First-principles data

crystal	symmetry	system	functional	result	experimental value
Ta4GeC3	P-43m	-	r²SCAN+rVV10	Poisson's ratio (Hill average) 0.441	-
rock-salt AgCl	-	-	PBE+D3	Poisson's ratio (Hill average) 0.414; longitudinal speed of sound in a polycrystal 3.327 km/s; transverse speed of sound in a polycrystal 1.271 km/s; elastic Debye temperature 155.4 K	Poisson's ratio = 0.41 (cerargyrite), longitudinal speed of sound = 3.132 km/s (rock salt, 293 K, Hill average of single-crystal constants, ultrasonic pulse), transverse speed of sound = 1.194 km/s (rock salt, 293 K, Hill average of single-crystal constants, ultrasonic pulse), Debye temperature = 183 K (298 K, calorimetric, room temperature fit)
zinc-blende CdSe	F-43m	-	PBE+D4	Poisson's ratio (Hill average) 0.374; longitudinal speed of sound in a polycrystal 3.546 km/s; transverse speed of sound in a polycrystal 1.590 km/s; elastic Debye temperature 174.0 K	CdSe (P63mc): Poisson's ratio = 0.37, longitudinal speed of sound = 3.86 km/s (300 K), transverse speed of sound = 1.54 km/s (300 K), Debye temperature = 181 K
C₅Si₃	P4̄3m	-	DFT-LDA	Poisson's ratio (Hill average) 0.151; Vickers hardness (empirical estimate) 35.60 GPa; longitudinal speed of sound in a polycrystal 13.05 km/s; transverse speed of sound in a polycrystal 8.367 km/s; elastic Debye temperature 1321 K	-
cubic HfO₃Sr	-	-	DFT (PBEsol)	Poisson's ratio (Hill average) 0.250; longitudinal speed of sound in a polycrystal 6.462 km/s; transverse speed of sound in a polycrystal 3.731 km/s; elastic Debye temperature 514.8 K	HfO3Sr (orthorhombic perovskite, Pnma): longitudinal speed of sound = 6118 m/s (ceramic, 298 K, 91% dense, ultrasonic pulse-echo), transverse speed of sound = 3531 m/s (ceramic, 298 K, 91% dense, ultrasonic pulse-echo), Debye temperature = 490 K (ceramic, from elastic constants, 91% dense, ultrasonic pulse-echo)
cubic perovskite CdF₃Rb	-	-	DFT (PBEsol)	Poisson's ratio (Hill average) 0.328; longitudinal speed of sound in a polycrystal 4.379 km/s; transverse speed of sound in a polycrystal 2.214 km/s; elastic Debye temperature 286.5 K	Poisson's ratio = 0.316 (perovskite (cubic), 298 K, Hill average from single-crystal constants, ultrasonic pulse), longitudinal speed of sound = 4.387 km/s (perovskite (cubic), 298 K, Hill average from single-crystal constants, ultrasonic pulse), transverse speed of sound = 2.274 km/s (cubic perovskite, 298 K, Hill average of single-crystal elastic constants, ultrasonic pulse), Debye temperature = 294.5 K (perovskite (cubic), 298 K, from elastic constants, from room-temperature elastic constants, Hill average)
simple cubic Sb	-	-	DFT (PBEsol)	Poisson's ratio (Hill average) 0.334	Sb (rhombohedral, R-3m): Poisson's ratio = 0.33 (polycrystal, derived from measured elastic moduli)
P₂Pt	Pa3̄	cell parameters taken from PtAs₂	DFT (PBE)	Poisson's ratio (Hill average) 0.066; longitudinal speed of sound in a polycrystal 4.812 km/s; transverse speed of sound in a polycrystal 3.280 km/s; elastic Debye temperature 400.9 K	-